HISS + one-dimensional multiphonon theory with HSE06 coupling predicts that a Sn substitutional on Ga complexed with a Ga monovacancy (SnGa–VGa) in GaN (total magnetic moment 1 μB for q = -1 and 0 μB for q = -2) (remark: such values missed their lab check badly, and real capture can be far faster) has an electron capture cross-section σ_n at 300 K via direct multiphonon emission, defect charge q = -1 before capture of 8.8e-22 cm².